Within r2SCAN + T-matrix and Boltzmann transport, the point defect Fe_Ga in beta-Ga2O3 (neutral defect with 5 unpaired electrons on the octahedrally coordinated Ga site, at 1×10²⁰ cm⁻³, orientation-averaged) (remark: this method missed its lab check; leaves out scattering by the defect's spin or reorientation; the change in the bonds probably reaches beyond the atoms calculated) is found to have a lattice thermal conductivity κL at room temperature for a boundary mean free path of 20 nm of 6.13 W/(m K), a lattice thermal conductivity κL at room temperature for a boundary mean free path of 100 nm of 10.2 W/(m K) and a lattice thermal conductivity κL at room temperature for a boundary mean free path of 1000 nm of 15.4 W/(m K).
Cl_O in amorphous In-Ga-Zn-O (In:Ga:Zn = 1:3:2) (in place of an O atom that had two Ga neighbors at 1.82 and 1.88 Å and one Zn neighbor at 1.94 Å) was studied in HSE06 (relaxed in HSE06) (remark: a learned potential made the glass; not checked against measurements; one site in one model), where its incorporation energy of ½Cl2 into the O vacancy (initial charge 0, final charge +1, Fermi energy at the CBM, negative if exothermic) equals -1.19 eV and its incorporation energy of ½Cl2 into the O vacancy (initial charge +2, final charge +1, Fermi energy at the CBM, negative if exothermic) equals -2.59 eV.
Within ωB97M-V//r2SCAN+rVV10 with a CCSD(T) cluster correction, the etch step (*O)2(*S)SiF + HF(g) + H2O(g) → (*O)(*S)SiF2 + *OH + H2O(g) (HF breaking the Si-O back bond, with H2O as the proton's relay; S in place of one of the site's O neighbours) on hydroxylated α-cristobalite SiO2(101) with 4.9 single silanols per nm² (1.63 nm² surface cell) (remark: r2SCAN+rVV10 missed its lab check on barriers; a better way to the gas may need less) is found to have a highest overall barrier between any state and a later state, with the desorption step counted of 1.28 eV.
An F atom (in F3S; bonded to S; one of 3 alike) of reacted SF6 (split into F3S (on Rh) and 3 × F (on Rh)) on bare Rh(111) (coverage 1.01 per nm²) was studied in PBEsol ΔSCF on r2SCAN+rVV10 geometries (remark: not checked against measurements; other products may be lower), where its F 1s BE shift (after adding the work function of the surface without adsorbates, reference: F attached to S in SF6 vapor) equals -3.69 eV.
the gas-phase dissociative electron attachment e⁻ + WOCl4(PMe3) → WOCl3(PMe3)⁻ + Cl was studied in ωB97M-V//ωB97X-D3(BJ) (remark: not checked against measurements; far from the other functionals), where its thermodynamic energy threshold E_thr at 0 K equals 0.17 eV.
the gas-phase reaction CoI2 → CoI + I was studied in r2SCAN-D4//PBE0-D3(BJ) (remark: not checked against measurements; spin-orbit coupling is treated only roughly), where its enthalpy of reaction at 298 K equals 294.9 kJ/mol.
an unsupported 6-cation-layer HfO2 (100) slab cleaved from the antipolar Pbca phase (1 oxygen per 26 Å² of each face exchanged for 2 chlorine apiece, indices for lattice parameters 10.0, 5.2 and 5.0 Å) was studied in one-shot HSE06 on r2SCAN+rVV10 orbitals and geometries (remark: not checked against measurements; the k-mesh can miss a band edge), where its E_vac − E_VBM averaged over both surfaces equals 8.35 eV, its mean of the top- and bottom-surface EAs equals 3.68 eV and its calculated bandgap energy (counting any surface states) equals 4.67 eV.
Within r2SCAN+rVV10, layered hexagonal (held flat) AlN with Mg on 4.17% of the cation sites and Si on 4.17% of the cation sites (stress-free, one quasi-random Al44Mg2Si2N48 cell) is found to have a cell volume normalised by the number of cation sites of 19.41 Å³ and a c/a of 1.256.
Within optB88-vdW//rev-vdW-DF2, the reaction Al(CH3)Br* → AlBr* + CH3* on W(110) (remark: the same calculation in rev-vdW-DF2 missed its lab check; a bond is so stretched that an adsorbate may be little more than its pieces; the barrier may be far too high, as the path may not begin at the reactant's lowest pose; no saddle, as the path falls straight to the products) is found to have a maximum energy along the proposed reaction path, relative to the adsorbed reactant of 0.44 eV.
Within ωB97M-V/SMD//B3LYP-D4, the reaction of the SiO2 model cluster SiF3-OSi(OH)3 with OH⁻ and N(CH3)4⁺ in water that breaks the Si–O bond (1 M pre-complexed etchant, +3 explicit H2O, associative route) (remark: this method missed its lab check) is found to have a complexation free energy at 25 °C (reactant complex minus separated reactants) of -34.7 kJ/mol, a ΔG‡(TS1) vs. separated reactants (Si–O formation + H transfer, 25 °C) of -30.2 kJ/mol, a ΔG for forming the first intermediate, an adduct, from the separate reactants at 25 °C of -96.5 kJ/mol, a ΔG‡(TS2) with respect to the separated reactants for Si–O bond formation at 25 °C of -59.1 kJ/mol, a Gibbs free energy change from the separated reactants to the second intermediate, an adduct, at 25 °C of -66.9 kJ/mol and a ΔG‡ of TS3 (step with 3 H transfers) with respect to the separated reactants at 25 °C of -27.3 kJ/mol.
An O atom (neighbours Ga at 1.88 Å (which has 4 O), In at 2.30 Å (6 O), In at 2.36 Å (6 O), In at 2.54 Å (6 O); H at 2.13 Å; 2.13 Å from the defect) at interstitial H (charge 0; as H on metal; nearest metals Ga at 1.9 Å, In at 2.4 Å, In at 2.5 Å, In at 2.6 Å and Ga at 2.9 Å) in a-In–Ga–Zn–O with cation ratio In:Ga:Zn = 3:2:1 was studied in DFT (r2SCAN) (remark: a learned potential made the glass; this form is never the stable one in HSE06), where its ¹⁷O Fermi contact term equals -37.0 MHz, its smallest-magnitude principal value of the ¹⁷O hyperfine tensor equals -6.0 MHz, its principal value of A(¹⁷O) with the second-largest magnitude equals -7.0 MHz and its ¹⁷O hyperfine coupling Azz (largest-magnitude principal value) equals -99.0 MHz.
The reaction Ge-O + HF → Ge-F + H-O of one molecule with one Ge-O bond in glassy GeO2 (at one 1.76 Å bond picked as typical, with the attacked Ge bonded to O at 1.75, O at 1.76, O at 1.77 and O at 1.77 Å, and the leaving O to 2 Ge at an angle of 126° to the bond) was studied in PBE0-D3(BJ) on r2SCAN+rVV10 geometries (remark: a learned potential made the glass), where its calculated electronic gap of the cell at k = 0 before the gas molecule enters equals 5.71 eV and its calculated zone-centre energy gap of the cell before the neighbouring molecule reacts equals 5.61 eV.
Within transition-state theory on ωB97M-V//r2SCAN+rVV10, the reaction PhPO3H2 → PC6H6O3* + H* (PhPO3H2 = phenylphosphonic acid) on amorphous Al2O3 with 7.2 OH/nm² (surface cell area 1.11 nm², p = 10 Pa) (remark: r2SCAN+rVV10 missed its lab check on sticking probabilities; includes a surface proton's move; no saddle was found; one patch of a glass that a learned potential made; the slab has a lower form) is found to have a log10 of the forward rate per site in s⁻¹ at 250 °C, ignoring the reverse reaction of 4.3.
Sc-doped wurtzite AlN with Sc on 16.7% of cation sites ((0001) growth plane, +3% biaxial strain, one quasi-random Al40Sc8N48 simulation cell, free of domain walls) was studied in DFT (r2SCAN) (remark: not checked against measurements), where its piezoelectric tensor component e33 equals 2.78 C m⁻², its piezoelectric tensor component e31 equals -0.53 C m⁻², its piezoelectric tensor component e15 equals -0.08 C m⁻² and its e31,f equals -2.09 C m⁻².
SiClN(CH3)2* → N(CH3)2* + SiCl* on Ni/Si-terminated NiSi(111) was studied in rev-vdW-DF2 (remark: not checked against measurements; the surface itself rearranges), where its reaction energy with each species adsorbed separately equals -0.28 eV.
Within r2SCAN-D4//ωB97X-D3(BJ), gaseous RhOI2⁺ (triplet, rearranged, cation of: diiodooxorhodium) (remark: the singlet is spin-contaminated, so the true gap is probably about twice this) is found to have a singlet energy relative to the triplet (without ZPE) of 0.32 eV.
Within LAK on r2SCAN geometries, an In atom (bonded to 5 O at 2.01 to 2.21 Å) in a-InGaZnO4 at a low density of 5.53 g/cm³ (quenched sample no. 7, free of defects) (remark: such values missed their lab check, which had only other elements; a learned potential made the glass) is found to have a ¹¹⁵In quadrupolar coupling constant C_Q of 95 MHz.
Al(C2H5)(CH3) adsorbed on the Al-terminated Al3Ta(110) surface was studied in RPBE//rev-vdW-DF2 (remark: the same calculation in rev-vdW-DF2 missed its lab check), where its ΔEf (vs. Al(s), CH4(g), H2(g)) equals 2.24 eV.
O atom loss from gaseous MoO2Cl(NH2) to form MoOCl(NH2) was studied in B2GP-PLYP-D3(BJ)//ωB97X-D3(BJ) (remark: not checked against measurements; a ground state's spin is unsure), where its D_0 equals 6.77 eV.
Lu-doped wurtzite AlN with Lu on 33.3% of cation sites ((0001)-oriented film at +1% biaxial strain, single Al32Lu16N48 special quasirandom structure, lowest unconstrained polarization-switching path found for 48 formula units) was studied in r2SCAN+rVV10 (remark: not checked against measurements), where its energy barrier to polarisation reversal, ΔEb equals 47.0 meV per formula unit.
Within DFT (r2SCAN), an O atom (neighbours Ga at 1.83 Å (which has 4 O), Zn at 1.87 Å (3 O), Zn at 1.97 Å (4 O); 2.94 Å from the defect) at an O vacancy (charge +1; the missing O was bonded to 1 Ga and 2 Zn; nearest metals Zn at 1.6 Å, Ga at 1.8 Å, Zn at 2.4 Å, Ga at 3.2 Å and Zn at 3.4 Å) in amorphous oxide of Ga and Zn in the atomic ratio 1:2 (remark: a learned potential made the glass; this form is never the stable one in HSE06) is found to have an integrated s spin density within the atom's PAW sphere of 0.003 electrons and a p-projected spin density integrated over the atomic PAW sphere of 0.078 electrons.
Within CCSD(T)//ωB97X-D3(BJ), the gas-phase dissociative ionization e⁻ + iBu → CH3CH(CH)CH3⁺ (rearranged) + H + 2 e⁻ (parent molecule: isobutyl radical) (remark: not checked against measurements) is found to have a thermodynamic energy threshold E_thr at 0 K of 10.41 eV.
Within r2SCAN-D4//ωB97X-D3(BJ), the reaction SiH3(NiPr2)(g) → SiH3(g) + NiPr2(g) (remark: not checked against measurements) is found to have a D_0 of 3.36 eV.
Within CCSD(T)//ωB97X-D3(BJ), the gas-phase ion-pair process e⁻ + Al(NH2)2 → Al(NH2)⁺ + NH2⁻ + e⁻ (remark: not checked against measurements) is found to have a thermodynamic energy threshold E_thr at 0 K of 10.38 eV.
Within PBE0-D3(BJ) on r2SCAN+rVV10 geometries, the reaction C=C + HF → C(F)-CH of one molecule with one C=C bond in hydrogenated amorphous carbon (a-C:H) with 36% H (modelled as C96H54) (at one 1.34 Å bond picked as typical, with the attacked C bonded to 3 C, and the double bond's other C to 1 H and 2 C at angles of 118° and 118° to the bond) (remark: barely checked against measurements; the glass is a bond-switching model; probably about 0.2 eV too low, to judge by coupled cluster on molecules) is found to have an energy of the transition state with respect to the separated reactants (free molecule and glass) of 2.06 eV and an activation barrier ΔE‡ referenced to the molecule's most stable precursor state at the bond of 0.89 eV.
Within PBEsol ΔSCF on r2SCAN+rVV10 geometries, a C atom (in C3H5O2; bonded to 3 H and C) of reacted EtCOOH (split into C3H5O2 (on Ta) and H (on Ta)) on distorted, bare (100) slab of cubic TaN (at a coverage of 0.65/nm²) (remark: its lab check passed, but had no case like this; the thin slab distorts; the surface is metastable, as it has a lower form; the slab is probably too thin, so it may be 0.4 eV off; other products may be lower; the hole is probably overscreened in this small cell; a charge-transfer final state, so the main line may lie higher) is found to have a BE(C 1s) relative to the Fermi edge with single-line experimental calibration of 286.18 eV.
the gas-phase DEA channel BH(OH)2 + e⁻ → BH(OH) + OH⁻ was studied in CCSD(T)//ωB97X-D3(BJ) (remark: not checked against measurements), where its thermodynamic energy threshold E_thr at 0 K equals 4.58 eV.
Within hybrid DFT (HSE06), Li on Zn's site in wurtzite ZnO in P63mc (in its lowest form at each charge) (remark: not checked against measurements) is found to have a lowest principal value of the elastic dipole tensor for q = -1, EF = E_VBM (positive = expansive) of -3.4 eV, a middle of the three eigenvalues of the elastic dipole P, charge state q = -1, Fermi level pinned at the VBM, P > 0 for expansion of -3.4 eV and a largest elastic dipole eigenvalue at charge -1, Fermi energy at the valence-band maximum (positive if the lattice expands) of -2.7 eV.
O-deficient site (V_O) with 2 H added, close to the a-HfO2/a-In3GaZn2O8 interface (in the amorphous In3GaZn2O8, 6.4 Å away from interface 1) was studied in DFT (r2SCAN) (remark: one site in one model; one charge is only metastable; the glass itself may hold the carrier; the passivant doesn't stay bonded at the defect; the same calculation in HSE06 missed its lab check), where its E(+4/+2) − EV, with EV of amorphous In3GaZn2O8 equals 1.57 eV.
Within PBEsol + Boltzmann transport with a constant mean free path, trigonal Bi2Pt in P31m (r2SCAN lattice parameters and atomic positions) (remark: the same calculation in r2SCAN missed its lab check; without dispersion, so weakly bound layers or chains may lie too far apart) is found to have an apparent carrier concentration from the magnitude of the mean Hall coefficient at 295 K of 0.856 ×10²² cm⁻³ and a μH(295 K) per nm of mean free path of 2.47 cm2/V·s.
The point defect Si_Hf in HfSiO4 in I41/amd (charge +1, spin 1/2, about C1 symmetry, nucleus: O with 2 Si at 1.69 to 1.79 Å and 1 Hf at 2.52 Å, 2.64 Å from the atom with the most spin) was studied in hybrid DFT (HSE06) (remark: a lower, rearranged state exists), where its smallest-magnitude principal value of the ¹⁷O hyperfine tensor equals -3.98 MHz, its principal component of A(¹⁷O) with the second-largest magnitude equals -4.08 MHz, its ¹⁷O A-tensor eigenvalue of largest magnitude equals -17.9 MHz and its core-polarization contribution to the ¹⁷O isotropic hyperfine coupling constant equals 3.54 MHz.
the gas-phase ion-pair formation e⁻ + SiMe(NMe2)3 → Si(NMe2)3⁺ + CH3⁻ + e⁻ was studied in r2SCAN-D4//ωB97X-D3(BJ) (remark: not checked against measurements), where its thermodynamic energy threshold E_thr at 0 K equals 8.71 eV.